Calculated properties

Task: estimate the HSE06 result for a substitutional vanadium impurity at the Al site in rhombohedral LAO (space group R-3c) (remark: this method missed its lab check).
Answer: max. stable charge state q 2 e and lowest thermodynamically stable charge state -1 e

Task: estimate the PBEsol (partly with r2SCAN force constants) + T-matrix result for W on C's site in 3C-SiC (space group F-43m) (charge +2, W relaxed off the site) (remark: not checked against measurements; the defect's scattering is probably a little low; a charged defect's resonance can depend on the cell's size; from a small supercell, whose images affect the defect strongly).
Answer: lowest resonance frequency in phonon scattering from the phase shifts, including broad resonances 3.5 THz

Task: estimate the LAK on r2SCAN geometries result for an In atom (bonded to 5 O; 2.60 Å from the defect) at two interstitial H from a split H2 (charge 0; as one H on metal and a hydroxyl; the metals nearest to either H are Zn at 1.6 Å, Zn at 2.5 Å, In at 2.6 Å, In at 2.6 Å and In at 2.8 Å) in amorphous In-Ga-Zn oxide (In:Ga:Zn = 1:1:2) (remark: such values missed their lab check, which had only other elements; a learned potential made the glass).
Answer: ¹¹⁵In C_Q -122 MHz

Q: What does r2SCAN give for a freestanding (110) thin film (t = 0.21 nm) of OsAl (space group Pm-3m) (number of atomic layers N = 1) (remark: not checked against measurements; the relaxation wasn't fully converged; magnetic here, unlike the bulk, perhaps spuriously)?
A: The energy per atom relative to the bulk crystal at 0 K is 1.976 eV/atom and the effective surface energy γ_eff at 0 K (excess energy per nominal area) is 2.49 J/m2.

Q: What does PBEsol on HSE06 geometries give for C on Si's site next to a vacancy of Si in α-quartz SiO2 (space group P3221) (charge -3, spin 1/2, about C1 symmetry, nucleus: C with 3 O at 1.20 to 1.35 Å, part of the defect, 8.78 Å from the atom with the most spin) (remark: HSE06, which gave the structure, may spread the hole too far)?
A: The carbon-13 contact hyperfine coupling is 0.00 MHz, the ¹³C anisotropic hyperfine parameter b (A∥ = a + 2b) is 0.06 MHz and the spin-up minus spin-down electron count in the atom's Voronoi cell is 0.000 electrons.

Q: What does transition-state theory on r2SCAN+rVV10 give for a single palladium adatom at a close-packed step of Ir(100) (remark: this method missed its lab check on barriers)?
A: The Γ_edge per path for hops along the step foot at 25 °C is 350 s⁻¹, the Γ_edge per path for hops along the step foot at 100 °C is 37000 s⁻¹, the Γ_edge per path for hops along the step foot at 250 °C is 7.7e+06 s⁻¹ and the Γ_edge per path for hops along the step foot at 400 °C is 1.5e+08 s⁻¹.

Q: What does r2SCAN+rVV10 on r2SCAN geometries give for indium interstitial in amorphous La2Si2O7 (averaged over the lowest-energy site in each cell) (remark: not checked against measurements; a learned potential made the glass)?
A: The transition level ε(3+/+) measured from the VBM is 2.10 eV and the transition level ε(+/0) measured from the VBM is 3.99 eV.

Task: estimate the r2SCAN on r2SCAN+rVV10 geometries result for the reaction Si-O + HBr → Si-Br + H-O of one molecule with one Si-O bond in glassy MgSiO3 (one representative site: d(Si–O) = 1.62 Å, attacked Si neighbors 4 O, leaving O neighbors 1 Si + 2 Mg, ∠Si–O–X = 100°, 141° from this bond) (remark: the same calculation in r2SCAN+rVV10 missed its lab check on reaction energies; a learned potential made the glass; other bonds change too; the search is unsure in glasses with a metal; the molecule falls apart with no barrier; the attacked bond doesn't fully break; includes a lasting rearrangement of the glass).
Answer: ΔE_rxn (vs. free molecule + empty glass, negative = favourable) 1.86 eV

Task: estimate the r2SCAN+rVV10 result for the reaction Br(g) → Br(surface) on Rh(100) surface carrying 3.5 adsorbed bromine atoms per nm², with no termination before adsorption (1.15 nm^2 surface supercell) (remark: this method missed its lab check; its electronic state is in doubt).
Answer: cumulative average reaction energy up to this coverage, starting from zero -3.94 eV

Task: estimate the r2SCAN result for an O atom (bonded to 3 In; 2.89 Å from the defect) at an O vacancy (charge 0; the missing O was bonded to 3 In; nearest metals In at 1.3 Å, In at 1.7 Å, In at 3.4 Å, Zn at 3.5 Å and In at 3.5 Å) in amorphous oxide of In and Zn in the atomic ratio 2:1 (remark: such values missed their lab check; a learned potential made the glass; the structure isn't a minimum in HSE06; it may ionize in a larger cell; includes a lasting rearrangement of the glass).
Answer: nuclear quadrupole coupling constant C_Q of ¹⁷O 3.95 MHz and electric field gradient asymmetry parameter 0.64

Task: estimate the r2SCAN+rVV10 result for one triplet O2 molecule in glassy Na2Si2O5 (most favorable site in one cell, center to nearest glass atom 2.54 Å before insertion, shortest contact after insertion 2.42 Å for O–Na) (remark: not checked against measurements; a learned potential made the glass; the search can miss sites where the gas takes an electron or reacts).
Answer: energy of solution from the gas phase (negative if energetically favourable) -0.15 eV and zero-point energy correction to the solution energy 0.04 eV

Q: What does HSE06 + one-dimensional multiphonon theory give for a substitutional Co impurity at the Ga site in monoclinic gallium(III) oxide (6-fold O-coordinated Ga site, mean distance 2.00 Å, total magnetic moment 2 μB for q = 0 and 3 μB for q = -1, metastable configuration for q = 0) (remark: a lower electronic state was found; other routes probably dominate; depends on where the coupling is taken; such values missed their lab check badly, and real capture can be far faster)?
A: The direct MPE electron capture cross section at 300 K (initial charge 0) is 9e-19 cm², the direct MPE electron capture cross section at 150 K (initial charge 0) is 7.7e-19 cm², the direct MPE electron capture cross section at 450 K (initial charge 0) is 1.2e-18 cm², the direct multiphonon rate coefficient for electron capture at T = 300 K into the defect with initial charge q = 0 is 2e-11 cm³/s and the E_a of the electron capture cross section around 300 K, defect initially in charge state 0 is 0.02 eV.

Q: What does r2SCAN on r2SCAN+rVV10 geometries give for an I atom (bonded to Hf; one of 3 alike) of intact adsorbed HfI4 on fluorinated m-HfO2(-111) slab with 18.3 F atoms per nm² of surface (surface concentration Γ = 0.76 nm⁻²) (remark: the surface is metastable, as it has a lower form; at best metastable, as a reacted form is lower; a bond of the surface opens)?
A: The ground-state QTAIM charge of I is -0.47 e, the q_Bader(I) with the core hole (hole charge included) is 0.16 e, the ΔN_Bader of the adsorbate (core-hole state minus ground state, overestimates charge transfer) is 0.14 and the max–min spread in initial-state I 3d5/2 chemical shifts among like atoms is 0.06 eV.

Task: estimate the RPBE on r2SCAN+rVV10 geometries result for a ferroelectric Pca2_1 Hf0.5Zr0.5O2(001) film sandwiched between O-terminated IrO2(100) electrodes under short-circuit conditions (8 cation planes thick, ordered alloy, rutile IrO2 strained to fit the film, abrupt single-domain model, polarization counted from cubic fluorite, with 1/2 N added for each outermost cation at its top interface, polarized toward the top interface) (remark: not checked against measurements).
Answer: out-of-plane electric field E_z inside the film (negative if antiparallel to P) -4.1 MV/cm

Task: estimate the HSE06 result for a substitutional C impurity at the P site paired with a substitutional C impurity at the P site in indium phosphide (charge state +1, total spin 1/2, point group approx. Cs) (remark: this charge is never the stable one).
Answer: sum of C atomic spin populations 0.00 electrons, sum of In atomic spin populations 0.61 electrons and sum of P atomic spin populations 0.39 electrons

Q: What does LDA give for Ca-doped wurtzite ZnO with Ca on 8.33% of cation sites (Zn44Ca4O48 SQS (one configuration), (0001) film strained biaxially by -2%, homogeneous +P to -P or reverse switching through the layered hexagonal structure) (remark: not checked against measurements)?
A: The switching barrier E_b is 321.2 meV per formula unit, the energy difference between the reversed and initial states at fixed dopant positions is 0.1 meV per formula unit and the c-axis spontaneous polarization, half the polarization change on switching is 93.1 μC/cm2.

Task: estimate the LAK ΔSCF on r2SCAN geometries result for an O atom (neighbours In at 2.03 Å (which has 6 O), In at 2.03 Å (6 O), In at 2.10 Å (6 O); 3.63 Å from the defect) at an O vacancy holding one H (charge -1; as H on metal; the missing O was bonded to 3 In; nearest metals In at 1.8 Å, In at 2.1 Å, In at 2.4 Å, In at 3.4 Å and In at 3.6 Å) in amorphous oxide of In and Zn in the atomic ratio 5:1 (remark: not checked against measurements; a learned potential made the glass; it may ionize in a larger cell; metals trap two of the electrons, and in HSE06 such forms are almost never as stable as charge +1; without the cell's charged background, about 0.2 eV higher per unit of positive charge).
Answer: core-electron binding energy shift ΔCEBE of O 1s from the O mean in the defect-free film -0.45 eV

Task: estimate the RPBE//r2SCAN+rVV10 result for the reaction Ba* + 2 F* + SiH4(g) → Ba vacancy + BaHF(g) + SiH3F(g) at a top Ba atom (originally bonded to 7 F) on (111) BaF2 surface (1.48 nm^2 surface supercell) (remark: r2SCAN+rVV10 missed its lab check on which materials etch).
Answer: overall reaction energy per removed atom 5.60 eV

Q: What does CCSD(T) with measured sublimation enthalpies give for the reaction Pt(CH3)3Cp(g) + 8 (CH3)2NNH2(g) → Pt(s) + 8 CH3NCH2(g) + 8 HCN(g) + 15 H2(g)?
A: The enthalpy of reaction at 298 K is 8.31 eV.

Q: What does RPBE at r2SCAN's lattice give for a substitutional Mg impurity at the Ga site paired with a substitutional N impurity at the P site in gallium phosphide (charge -1, C3v symmetry, local vibrational mode: the highest of 3, 2-fold degenerate)?
A: The harmonic vibrational frequency (64-site supercell, single k-point) is 506 1/cm.

Task: estimate the r2SCAN+rVV10//rev-vdW-DF2 result for the reaction AlH3(N(CH3)3)* → AlH2(N(CH3)3)* + H* on Al-terminated γ-TiAl(110) precovered with 7.3 Br per nm² (1.37 nm² cell) (remark: the same calculation in rev-vdW-DF2 missed its lab check on clean surfaces' barriers; the layer has a lower arrangement that the search missed; the surface itself rearranges; counts from the reactant's rearranged layer; the top may be too high, as its layer is in a higher form than the reactant's; may include a further rebuilding of the surface; the slab's lower magnetic state isn't used; it binds differently on the clean surface).
Answer: E_TS(covered) − E_TS(clean), both relative to the gas phase 0.00 eV

Task: estimate the r2SCAN result for an In atom (with a share of the trapped electrons; neighbours O at 2.08, 2.09 and 2.15 Å; nearest metal In at 2.66 Å; 3.97 Å from the defect) at interstitial H (charge -1; as a hydroxyl; nearest metals Zn at 2.4 Å, Zn at 2.5 Å, In at 2.9 Å, Zn at 3.0 Å and In at 3.1 Å) in amorphous oxide of In and Zn in the atomic ratio 1:2 (remark: a learned potential made the glass; it may ionize in a larger cell; metals trap two of the electrons, and in HSE06 such forms are almost never as stable as charge +1; includes a lasting rearrangement of the glass).
Answer: gain ΔN_s in sphere-integrated s-state occupation, referenced to the same atom in the defect-free system 0.14

Q: What does HSE06-D3(BJ)//r2SCAN+rVV10 give for the reaction Ga* + 3 F* + Ga(NMe2)3(g) → Ga vacancy + GaF2(NMe2)(g) + GaF(NMe2)2(g) at a top Ga atom (originally bonded to 6 F) on GaF3 (01-12) facet at its site of sixfold coordination (2.01 nm^2 surface supercell) (remark: r2SCAN+rVV10 missed its lab check on which materials etch)?
A: The overall reaction energy per removed atom is 3.62 eV.

Task: estimate the PBE0-D3(BJ)/SMD//B3LYP-D4 result for the hafnium silicate model compound SiF3-OHf(OH)3 undergoing Si–O cleavage by HF combined with H3O⁺ in aqueous medium (3 more waters included explicitly, 1 mol dm⁻³ etchant with its components already associated, proceeds associatively) (remark: this method missed its lab check; the change with temperature is unreliable; the metal has fewer neighbors than in many solids, so may react far more easily than its film; the metal may hold too few waters; forms with a further bridge, which can be much lower, were left out).
Answer: decadic logarithm of the Eyring–Polanyi rate per bond in s⁻¹ at 80 °C with the pre-formed etchant complex at 1 mol dm⁻³ 6.3